Computed values

BaIrNiCu in R3m, -0.8% biaxial strain in the (0001) plane by DFT (PBEsol) -> calculated E_gap 0.00 eV
HfSn2S6 in R-3, under 1 GPa by DD-r2SCANH -> calculated E_gap 1.65 eV
MgIr2Ga in P4/mmm, biaxially strained by -1.5% in the (100) plane by r2SCAN+rVV10 -> calculated E_gap 0.00 eV
Re in Pm-3n by HSE06 hybrid DFT -> calculated E_gap 0.00 eV; vs observed: Re (P63/mmc): band gap 0 eV (a metal, no gap)
Al4Sb3As in R-3m by DFT-LDA -> calculated E_gap 0.00 eV
Ru2PtNi in Cmmm, +0.8% biaxial strain in the (100) plane by LAK -> calculated E_gap 0.00 eV
Pb4MgS5 in R-3m, keeping the Pb4CdS5 lattice by HSE06 hybrid DFT -> calculated E_gap 0.94 eV
ScInN2 in I4_1/amd by DD-r2SCANH -> calculated E_gap 2.50 eV
GaScAl2N4 in Cm by DD-r2SCANH -> calculated E_gap 3.62 eV
ZnSb2 in Pna2_1 by AM05 -> calculated E_gap 0.70 eV
AgIn3As2Te2 in P-4m2 by B3PW91 -> calculated E_gap 0.60 eV
ScGaAu2O6 in P2/m by GW (G0W0 from HSE06) -> calculated E_gap 3.31 eV
MgC2 in P4_2/mnm, (110) biaxial strain, ε_∥ = +1.6%, ε_⊥ = 0 by HLE17 -> calculated E_gap 3.65 eV
MgYNO in P4/mmm by DFT-LDA -> calculated E_gap 0.99 eV
Bi3AsS3Te3 in Pm, keeping the Bi3SbS3Te3 lattice by PBEsol0 -> calculated E_gap 1.21 eV
LaPd4Zn in Cmmm, -4.5% biaxial strain in the (100) plane by DFT (PBEsol) -> calculated E_gap 0.00 eV
Ag3GaP2O8 in C2/m, on the lattice of Na3GaP2O8 by r2SCANh -> calculated E_gap 2.95 eV
LiNbO3-type ZnTiO3, uniaxial [0001] strain of -4.5%, laterally clamped by TPSSh -> calculated E_gap 3.97 eV; vs observed: unstrained ZnTiO3 (R-3): band gap 3.1 eV
GaAl4BAs6 in Cm, on the lattice of GaAl4BP6 by PBEsol+D3(BJ) -> calculated E_gap 0.65 eV
AlVO4 in Cmcm by HISS+SOC -> calculated E_gap 5.47 eV
ZrGeO4 in I4_1/a, biaxially strained by +1.5% in the (001) plane by HSE06 hybrid DFT -> calculated E_gap 5.59 eV
NbVW in P4/nmm by DFT (PBEsol) -> calculated E_gap 0.00 eV
Au2HgSiS3Se in Cm by RS-DDH -> calculated E_gap 1.25 eV
Ba2SrNa in F-43m by HSE06 hybrid DFT -> calculated E_gap 0.00 eV